DFT results

Within r2SCAN+rVV10, Sn2SbO6 (#14) is found to have a formation energy from the elements of -1.81 eV atom⁻¹.

MgPdTe (#216) was studied in DFT (r2SCAN), where its crystal density equals 6.67 g/cm^3, its cohesion energy equals 3.44 eV atom⁻¹ and its D(E_F) equals 0.032 per eV per atom.